InAl3P4 in P-43m, C_P defect, ordered phase of the alloy / HSE06 hybrid DFT / distance from the C atom to its nearest neighbour, Al (charge -1): 2.01 Å / displacement of the C atom from the lattice site (charge -1): 0.03 Å